Calculated properties

When the (11-20) facet of AuAg intermetallic (R-3m) (t_film = 7.3 Å) is calculated with DFT-PBEsol (remark: doubtful: it includes the strain energy of another functional's geometry), the surface energy is 1.22 J/m2.
We ran SevenNet-0 (machine-learned potential) on HfZr2CN2 (I4mm) and found that its lowest optical phonon at the zone centre (negative if imaginary) is 103.6 cm⁻¹.
When Hf2Nb4B5 (hafnium niobium boride) (C2) is calculated with DFT-PBE, the calculated band gap is 0.00 eV.
We ran DFT (r2SCAN) on the (010) facet of HfTiN (hafnium titanium nitride) (Cmmm) (t_film = 11.2 Å) and found that its density of states within about 0.2 eV of the Fermi level is 0.774 states/eV per atom.
We ran DFT-PBEsol on a neutral O(i) center in wurtzite cadmium oxide (36-atom supercell at -1% (0001) epitaxial strain) and found that its largest shift of a host atom is 0.890 Å.
When a neutral V(As) center (next to 2 Al and 2 Ga) in Ga2AlAs2Sb (Imm2) (30 atoms per supercell, pure elements as reference) is calculated with r²SCAN+D4 (remark: doubtful: it includes the strain energy of another functional's geometry), the formation energy is 4.22 eV.
We ran EAM (force field) on ordered W0.2Mo0.8(010) surface (Fmmm) (t_film = 8.9 Å) and found that its surface energy is 2.24 J/m2.
We ran DFT-PBE on N substituting for O (next to 1 Ga) in ZnTlGaO4 (R3m) (1 in 16) and found that its lattice constant a is 3.438 Å, its lattice constant c is 26.33 Å, its mean distance from the doped site to its nearest neighbour is 1.985 Å and its change in volume per atom is 0.302 %.
When luzonite Al0.25Ga0.75As is calculated with PET-OMAD-S (machine-learned potential), the highest zone-centre vibration of the computed cell is 343.9 cm⁻¹ and the energy of mixing from GaAs and AlAs in the F-43m structure is 3.337 meV/atom.
When CsCl-type cesium iodide(110) surface (Pm-3m) (t_film = 15.9 Å) is calculated with DFT (r2SCAN), the ionization energy is 5.17 eV. Experimentally, CsI (Pm-3m) has an ionisation energy of 6.45 eV (photoelectric threshold).
We ran PBE+D3(BJ) on Al2NP(11-20) surface (P3m1) (t_film = 8.7 Å) and found that its electron affinity is 3.90 eV.
When a neutral V(Ga) center (site 4 of 5) in InGa5N6 (indium gallium nitride) (P1) (24-atom supercell) is calculated with DFT-PBEsol (remark: doubtful: it relaxed to a cell whose proportions differ from the given one's by over 8%), the net spin moment of the cell is 2.82 μB and the largest spin moment on one atom is 0.458 μB.
We ran optB86b-vdW on NbSe2 (niobium diselenide) (P6_3/mmc) (remark: doubtful) and found that its density of states within about 0.4 eV of the Fermi level is 0.715 states/eV per atom.
When rock-salt aluminum nitride(110) surface (t_film = 7.2 Å) is calculated with DFT-PBEsol, the surface energy is 3.45 J/m2.
When S substituting for N (next to 6 Hf) in Hf3TiN4 (R-3m) (1 in 16) is calculated with DFT-PBE, the substitution energy is 3.07 eV.
When ordered Mo0.5W0.5O3 (P4/mmm) is calculated with DFT-PBEsol (remark: doubtful: it includes the strain energy of another functional's geometry), the energy of mixing from WO3 and MoO3 in the Pm-3m structure is 3.063 meV/atom.
We ran DFT (r2SCAN) on a sheet of 1T-PtSe2 (P-3m1) (1 layer) and found that its electron affinity is 4.36 eV.
We ran PW91 on the (100) facet of Cs2Se3 (cesium selenide) (Cmc2_1) (t_film = 4.1 Å) and found that its electron affinity is 3.10 eV.
When an As(S) center in CuBiSCl2 (Cmcm) (sublattice concentration 1/6) is calculated with PBEsol+D3(BJ) (remark: doubtful: it includes the strain energy of another functional's geometry), the substitution energy is 1.73 eV.
We ran MACE-MPA-0 (machine-learned potential) on PdPt5Ge3 (palladium platinum germanide) (Amm2) and found that its shear modulus (Hill average) is 32.26 GPa, its Young's modulus (Hill average) is 91.51 GPa, its Poisson's ratio (Hill average) is 0.418, its longitudinal speed of sound in a polycrystal is 3.879 km/s, its transverse speed of sound in a polycrystal is 1.454 km/s and its elastic Debye temperature is 196.2 K.
When RbKS3 (Cmc21) is calculated with WC (remark: doubtful: it includes the strain energy of another functional's geometry), the formation energy is -0.84 eV/atom.
When hexagonal tungsten mononitride(11-20) surface (P-6m2) (t_film = 4.3 Å) is calculated with DFT-PBEsol, the work function is 4.48 eV. When WN (phase not stated) is measured, the work function is 5 eV (capacitor top electrode material).
We ran WC on HfNbTa4Si12 (I222) (remark: doubtful: it includes the strain energy of another functional's geometry) and found that its formation energy is -0.56 eV/atom.
When a sheet of TiOCl (Pmmn) (1 layer) is calculated with DFT (LDA), the density of states within about 0.2 eV of the Fermi level is 0.515 states/eV per atom.